Calculations on a phosphorus interstitial in tetragonal MoSi<sub>2</sub> [#139] (PH<sub>3</sub>/H<sub>2</sub> atmosphere at 1 bar per gas, in the absence of compound formation) with PBEsol on rescaled r2SCAN geometries (remark: not checked against measurements) yield a log10 of the equilibrium concentration of dissolved P in atoms per host atom at 100 °C of -70.6, a log10 of the equilibrium concentration of dissolved P in atoms per host atom at 400 °C of -38.8 and a log10 of the equilibrium concentration of dissolved P in atoms per host atom at 800 °C of -23.9.
With RPBE on rescaled r2SCAN geometries, we obtain for a phosphorus interstitial in tetragonal RuO<sub>2</sub> [#136] (P_P2 = 1 bar, solid solution only, compounds not considered) (remark: not checked against measurements; run without spin, though r2SCAN would give the crystal moments; beyond the dilute limit, so only a formal value) a log10 of the equilibrium concentration of dissolved P in atoms per host atom at 100 °C of 0.3.
Calculations on a phosphorus interstitial in cubic AlRh [#221] (P_P2 = 1 bar, solid solution only, compounds not considered) with RPBE on rescaled r2SCAN geometries (remark: not checked against measurements; the small cell strains the interstitial, raising its energy) yield a log10 of the equilibrium concentration of dissolved P in atoms per host atom at 100 °C of -64.8, a log10 of the equilibrium concentration of dissolved P in atoms per host atom at 400 °C of -37.8 and a log10 of the equilibrium concentration of dissolved P in atoms per host atom at 800 °C of -25.3.